Computed values

Ba2V3O9 (#4), K_Ba (10-fold site), 1 of 4 replaced; r²SCAN+rVV10; computed widest gap near the Fermi level: 1.342 eV; computed gap between filled and empty levels: 0.222 eV
Ba3CoTa2O9 (P-3m1), W substituting for Ta, 1 in 4; BEEF-vdW; net spin moment of the cell: 5.003 μB; largest spin moment on one atom: 2.416 μB
RhAl2 (#225); PBEsol+DMFT; largest lasting moment of a d shell in the paramagnet: 0.047 μB; largest instantaneous moment of a d shell: 1.062 μB; mass enhancement of the quasiparticles: 1.026
Nb3MoAl2C2(11-20) surface (#156), 6.1 Å thick film; HSE06 hybrid DFT; density of states within about 0.2 eV of the Fermi level: 0.403 states/eV per atom
In2Ga2PAs3 (#35), Mg_In, 1 of 8 replaced; r2SCAN meta-GGA; computed widest gap near the Fermi level: 0.639 eV; computed gap between filled and empty levels: 0.000 eV
KBiS2 (potassium bismuth sulfide) (#164), (10-10)-oriented surface, 10.5 Å thick film; r2SCAN meta-GGA; electron affinity: 3.3 eV
MnTiVSe4 (P1), Mg substituting for Ti, 1 in 4; DFT (PBEsol); substitution energy: 1.0 eV
In3Se(10-10) surface (#166), 6.8 Å thick film; r2SCAN meta-GGA; density of states within about 0.2 eV of the Fermi level: 0.304 states/eV per atom
YbOBr (P4/nmm), sheet, 3 layers; sX-LDA; cleavage energy: 0.1 J/m2
HfTi4C2N3 (C2/m), (001) surface, 19.3 Å film; TM; density of states within about 0.2 eV of the Fermi level: 0.325 states/eV per atom
InBi2Se4 (R-3m); HSE06+D3(BJ); density of states within about 0.2 eV of the Fermi level: 0.613 states/eV per atom
Mn2Ta2O7(110) surface (#12), 10.5 Å thick film; r²SCAN+rVV10 (remark: not the ground state); electron affinity: 3.3 eV